Computed values

DFT (LDA) gives Al4Se3Te3 (P2/m, No. 10) ((001) plane strained biaxially by -0.75%) a density of states within about 0.2 eV of the Fermi level of 0.178 states/eV per atom.
PET-OMat-S (machine-learned potential) gives CoNi3Ge2Si2 (Pm) a lowest optical phonon at the zone centre (negative if imaginary) of 124.5 cm⁻¹.
r²SCAN+D3(BJ)-ATM+SOC predicts that indium monoselenide (Fm-3m, No. 225) (keeping the InTe lattice) has a computed band gap of 0.0 eV. Experimentally, unstrained InSe (rhombohedral, R3m) has a band gap of 1.32 eV (indirect).
MACE-MPA-0 (machine-learned potential) predicts that SrPbZr2O6 (Pmm2, No. 25) ((010) plane strained biaxially by +1.6%) has an energy relative to the unstrained cell of 5.216 meV/atom and a mean in-plane stress, positive in tension of 3.276 GPa.
PET-OMat-S (machine-learned potential) gives ZrMoN2 (R-3m, No. 166) ((10-10) plane strained biaxially by -1.5%) a volume of 11 Å³ per atom.
MACE-MPA-0 (machine-learned potential) gives FeMnPtNi (Pmmm) a volume of 13 Å³ per atom.
PET-MAD-S 1.6 (machine-learned potential) predicts that VNb2TaSi4 (Pmm2, No. 25) (remark: doubtful: it relaxed to a cell whose proportions differ from the given one's by over 8%; without LO-TO splitting) has a highest zone-center phonon of 421 cm⁻¹.
DFT-r2SCAN gives In4PAs2Sb (P3m1) (P3m1 order with 20% unlike pairs) a volume of 29 Å³ per atom.
PBE0@PBE predicts that tetragonal barium peroxide (I4/mmm, No. 139) (under +3.6% shear between [001] and [100]) has a computed band gap of 4.7 eV.
PBE+D3(BJ) gives K6AuCuO2 (P-6m2, No. 187) (remark: doubtful: it includes the strain energy of another functional's geometry) a formation energy of -0.5 eV per atom.
DFT-PBE gives TiHfCN (P4/mmm, No. 123) a density of states within about 0.2 eV of the Fermi level of 0.291 states/eV per atom and a mean Fermi velocity of 6.730 10⁵ m/s.
DFT-PBE predicts that Ge2HfN4 (Pm) has an electron effective mass of 0.30 electron masses.
DFT-r2SCAN predicts that TaW6 (C2/m) (-1.2% biaxial strain in the (001) plane) has a lattice constant a of 9.958 Å, a lattice constant b of 3.144 Å, a lattice constant c of 7.189 Å, a density of 19.13 g/cm³, a mean distance to the nearest neighbour of 2.724 Å and a shortest distance from W to its first shell of neighbours of 2.713 Å.
DFT-PBEsol predicts that Ba2RuSnO6 (Fm-3m) has a magnetic moment of 0.2 μB per atom.
DFT-r2SCAN predicts that cadmium manganite (I41/a, No. 88) (remark: not the ground state) has a hole mass (harmonic mean over directions) of 1.771 m_e and a largest spin moment on one atom of 3.748 μB.
DFT-PBEsol gives Fe2PtNi (Pmmm, No. 47) (uniaxial [010] strain of +2.4%, laterally clamped) a magnetic moment of 1.6 μB per atom.
PET-OMAD-S (machine-learned potential) predicts that hexagonal magnesium diboride (ε_[1-100] = +4.5%, uniaxial) has an energy relative to the unstrained cell of 24.58 meV/atom and a uniaxial stress, positive in tension of 17.26 GPa.
rev-vdW-DF2 predicts that MnI2 (C2/m) (+3.6% uniaxial strain along [010], other dimensions held) has a largest spin moment on one atom of 4.314 μB, an energy relative to the unstrained cell of 5.973 meV/atom and a uniaxial stress, positive in tension of 1.587 GPa. When unstrained MnI2 (trigonal, P-3m1) is measured, the ordered moment is 4.6 μB (for Mn, 1.3 K).
SevenNet-0 (machine-learned potential) predicts that SnGeSi4N8 (Pm, No. 6) (uniaxial [001] strain of +3%, laterally clamped) has an energy relative to the unstrained cell of 9.369 meV/atom and a uniaxial stress, positive in tension of 8.465 GPa.
DFT-PBEsol predicts that TiGe3O8 (Cmmm, No. 65) has a formation energy of -2.1 eV per atom.
GFN1-xTB (tight binding) predicts that NbWS3Se (P3m1, No. 156) has a volume of 17 Å³ per atom.
DFT (LDA) predicts that Ti2S3Se (Cm, No. 8) (remark: doubtful) has a density of states within about 0.2 eV of the Fermi level of 0.363 states/eV per atom.
PET-OMat-S (machine-learned potential) gives In4YSc3N8 (P3m1, No. 156) a bulk modulus of 120 GPa.
DFT-r2SCAN predicts that BaCoMn2O6 (C2/m, No. 12) has a largest spin moment on one atom of 3.240 μB.
DFT-PBE predicts that CdHgSe2 (P-4m2, No. 115) ((001) plane strained biaxially by -1%) has an energy relative to the unstrained cell of 0.721 meV/atom and a mean in-plane stress, positive in tension of -0.392 GPa.
r²SCAN+rVV10 gives a two-dimensional crystal of ReSSe a density of states within about 0.2 eV of the Fermi level of 0.819 states/eV per atom and a mean in-plane Young's modulus of the sheet of 76.73 N/m.
rVV10 gives CdCl2-type cobalt chloride (R-3m, No. 166) (ε_[11-20] = +1.6%, uniaxial) a largest spin moment on one atom of 2.505 μB, an energy relative to the unstrained cell of 0.880 meV/atom and a uniaxial stress, positive in tension of 0.843 GPa. In experiments on unstrained CoCl2 (rhombohedral, R-3m), the ordered moment is 3.1 μB (for Co, neutron diffraction).
RPBE predicts that HfZrN2 (P4/mmm, No. 123) (pressure: 3 GPa) has a volume of 12 Å³ per atom.
DFT (LDA) predicts that scandium nitride (P63/mmc, No. 194) (remark: doubtful: it includes the strain energy of another functional's geometry) has an energy relative to the rocksalt structure of 359.4 meV/atom.
r²SCAN+D3(BJ) predicts that WMo2ReS8 (Pmm2) (+3% uniaxial strain along [100], other dimensions held) has a density of states within about 0.4 eV of the Fermi level of 0.252 states/eV per atom, an energy relative to the unstrained cell of 6.958 meV/atom and a uniaxial stress, positive in tension of 4.186 GPa.
PBE+U gives Gd2Cu3P4 (Ibam, No. 72) a lattice constant a of 9.865 Å, a lattice constant b of 11.09 Å and a lattice constant c of 5.518 Å.
MACE-MPA-0 (machine-learned potential) predicts that L10 CoPt (P4/mmm, No. 123) has a bulk modulus of 237 GPa.